ScIrTiSi$_{2}$ [C2/m] was studied in r2SCAN meta-GGA, where its mean distance between the iridium site and the 4 closest atoms equals 2.386 Å.
Ca$_{2}$PdIr$_{3}$Ge$_{2}$P$_{2}$ [C2] was studied in r2SCAN meta-GGA, where its mean distance between the iridium site and the 4 closest atoms equals 2.426 Å.